Computed values

1. Al1 Re1 Si1 (110) surface (space group I4mm): PET-MAD energy of H2's fragments side by side by a learned potential, which relaxed the structures -1.61 eV